* Cu (Fm-3m, no. 225), Nb randomly substituted for Cu, defect-to-lattice-site ratio 5.8:100: PBEsol typical nearest-neighbour Nb–Nb separation 3.24 Å, typical shortest Nb–Cu distance for each Nb atom 2.58 Å, typical nearest-neighbour Cu–Cu separation 2.49 Å
* W (Im-3m, no. 229), Nb randomly substituted for W, defect-to-lattice-site ratio 6.0:100: PBEsol typical nearest-neighbour Nb–Nb separation 3.24 Å, typical shortest Nb–W distance for each Nb atom 2.73 Å, typical nearest-neighbour W–W separation 2.71 Å
* NiSi (nickel silicide) (Pnma, no. 62), Nb randomly substituted for Ni, 24% of Ni sites, equivalent to 12.0 per 100 total lattice sites: PBEsol (remark: the lattice partly rebuilt itself on relaxing; a cell changed shape, which a film might not allow; not fully relaxed) typical nearest-neighbour Nb–Nb separation 2.96 Å, typical shortest Nb–Ni distance for each Nb atom 2.75 Å, typical shortest Nb–Si distance for each Nb atom 2.51 Å, typical nearest-neighbour Ni–Ni separation 2.61 Å, typical shortest Ni–Si distance for each Ni atom 2.27 Å, typical nearest-neighbour Si–Si separation 2.57 Å